Computed values

compound  symmetry  system  theory  remark  result
IrZrGe  Pnma  -  DFT (PBEsol)  -  formation energy -0.94 eV/atom
InNa5S4  P2_1/m  substitutional Zn impurity at the In site, sublattice concentration 1/4  DFT (r2SCAN)  -  substitution energy 1.75 eV
SnTe2  R-3m  sheet, 2 monolayers  HSE06+D3(BJ)  -  work function 5.09 eV
Nb2C  P-3m1  -  MS-PBEl  -  density of states within about 0.4 eV of the Fermi level 0.447 states/eV per atom
PtCoW2(1 0 0)  I4/mmm  3.8-Å-thick slab  BLYP  doubtful: it includes the strain energy of another functional's geometry  surface energy 1.88 J/m2
CoFe  Pm-3m  (110) surface, 5.9 Å film  PET-OMat-S (machine-learned potential)  -  surface energy 2.35 J/m2
NbHf3N4  C2/c  -  DFT (r2SCAN)  -  formation energy -1.82 eV/atom
Zn2HgCdMg2Te6  C2  -  PET-OMat-S (machine-learned potential)  -  volume 33.5 Å³/atom
CdBr2  P63mc  sheet, 1 layer  G0W0+BSE  -  binding energy of the lowest direct exciton 1.311 eV; energy of the lowest bright exciton 5.088 eV
Co3Si  P63/mmc  Sn substituting for Co, 1 in 18  DFT (r2SCAN)  -  density of states within about 0.4 eV of the Fermi level 1.051 states/eV per atom
Ti4CuGaN2  P-6m2  Au substituting for Cu, 1 in 4  optB86b-vdW  doubtful: it includes the strain energy of another functional's geometry  substitution energy -1.06 eV
AgPdLaMg(11-20)  R3m  9.3-Å-thick slab  hybrid DFT (HSE06)  doubtful: it includes the strain energy of another functional's geometry  surface energy 0.92 J/m2
ordered In0.6Al0.4P  Cm  -  PET-MAD-S 1.6 (machine-learned potential)  -  shear modulus (Hill average) 36.09 GPa; Young's modulus (Hill average) 92.35 GPa; Poisson's ratio (Hill average) 0.280; Vickers hardness (empirical estimate) 5.449 GPa; longitudinal speed of sound in a polycrystal 5.488 km/s; transverse speed of sound in a polycrystal 3.036 km/s
Li2PbGeCl6  R3  Sb substituting for Ge, 1 in 4  DFT (LDA)  -  net spin moment of the cell 0.998 μB; largest spin moment on one atom 0.294 μB
Pd6Zn2B  Fm-3m  (111) surface, 4.6 Å film  r²SCAN+D3(BJ)-ATM  doubtful  density of states within about 0.2 eV of the Fermi level 0.406 states/eV per atom
AuGaS2  R-3m  (11-20) surface, 7.2 Å film  hybrid DFT (HSE06)  -  theoretical band gap 3.07 eV